DFT results

Calculations on the band of the C-C stretch of CH3 bonded to C (mixed with the symmetric N-C stretch of CH bonded to two C and N; Ru-N stretch of N bonded to two C and Ru; the 4th highest in wavenumber of 4 such; one mode per cell) at the reacting site after the step SiH3(NiPr2) → SiH3* + NiPr2* on adsorbate-free Ru(0001) (cell covering 1.0 square nanometres) with rev-vdW-DF2 (remark: not checked against measurements; the product may have lower forms) yield an infrared intensity (per cell, field normal to the surface) of 4.3 km/mol. Calculations on the band of the umbrella of CH3 bonded to O (mixed with the antisymmetric deformation of CH3 bonded to O; 3 modes per cell) at the reacting site after the step O-H* + Si(nPr)(OMe)3 → O-Si(nPr)(OMe)2* + MeOH on low-cristobalite SiO2(101) (single-silanol coverage: 4.9 nm⁻²) (cell covering 1.6 square nanometres) with r2SCAN+rVV10 (remark: not checked against measurements; the product may have lower forms) yield an infrared intensity (per cell, field normal to the surface) of 0.8 km/mol. Calculations on the band of the Ge-H stretch of GeH bonded to Ge and two Si (one mode per cell) at the reacting site after the step PH3(g) → PH2* + H* (at two bonded surface atoms (bare Ge and bare Ge)) on Si(110) surface with all other sites capped by H (cell covering 1.3 square nanometres) with DFT (PBEsol) (remark: not checked against measurements; the product may have lower forms; rough, from few k-points) yield an infrared intensity (per cell, summed over both in-plane directions) of 130 km/mol. With DFT (PBEsol), we obtain for the band of the bend of OH bonded to Ga and In (the 4th highest in wavenumber of 5 such; one mode per cell) at the reacting site after the step O-SiH2(NEt2)* + H2O → O-SiH2(OH)* + HNEt2 (earlier: SiH2(NEt2)2 binds at O-H and loses NEt2 as HNEt2) on amorphous InGaZnO4 with a surface OH density of 6.9 nm⁻² (cell covering 1.2 square nanometres) (remark: not checked against measurements; one small patch, and a learned potential made the glass; the product may have lower forms) an infrared intensity (per cell, field normal to the surface) of 6.8 km/mol. Calculations on the band of the C-H stretch of CH3 bonded to Mo and Si (the higher in wavenumber of 2 such; 2 modes per cell) at the reacting site after the step SiMe3(NMe2) → SiMe3* + NMe2* on adsorbate-free Mo(110) (cell covering 1.1 square nanometres) with rev-vdW-DF2 (remark: not checked against measurements; the product may have lower forms) yield an infrared intensity (per cell, field normal to the surface) of 9.4 km/mol. With DFT (PBEsol), we obtain for the band of the N-C stretch of CH3 bonded to N (mixed with the C-C stretch of CH3 bonded to C; the 3rd highest in wavenumber of 3 such; 3 modes per cell) at the reacting site after the step Hf(NEtMe)4 → Hf(NEtMe)3* + NEtMe* on pristine Ge(100) in the p(2×2) asymmetric-dimer structure (cell covering 1.3 square nanometres) (remark: not checked against measurements; another conformer than in r2SCAN+rVV10; the product may have lower forms) an infrared intensity (per cell, field normal to the surface) of 8.8 km/mol. With DFT (PBEsol), we obtain for the band of the wag of NH2 bonded to Ru and Si (mixed with the twist of NH2 bonded to Ru and Si; one mode per cell) at the reacting site after the step Ru(chd)(CO)3 → Ru(chd)(CO)2* + CO (chd = 1,3-cyclohexadiene) on β-Si3N4(0001) with surface densities of 6.0 nm⁻² for NH2 and 6.0 nm⁻² for NH (cell covering 1.5 square nanometres) (remark: not checked against measurements; the product may have lower forms) an infrared intensity (per cell, field normal to the surface) of 48 km/mol. Calculations on the band of the bend of CH bonded to two C and Co (mixed with the C-C stretch of CH bonded to two C and Co; the highest in wavenumber of 6 such; 2 modes per cell) at the reacting site after the step CoCp(CO)2 → Co(C5H5)(CO)* + CO* on adsorbate-free Ir(111) (cell covering 1.0 square nanometres) with r2SCAN+rVV10 (remark: not checked against measurements; the product may have lower forms) yield an infrared intensity (per cell, field normal to the surface) of 0.4 km/mol.